DFT results

| crystal | theory | remark | surface-normal component of the film material's bulk electronic dielectric tensor |
|---|---|---|---|
| Pn-3m SiC2N4(100), distorted by relaxation, on Pm-3m RuAl(100) | r²SCAN+rVV10 | this method missed its lab check | 2.49 |
| SiC2N4(100) (distorted by relaxation) on top of tetragonal MoO2(001) | r²SCAN+rVV10 | this method missed its lab check | 2.49 |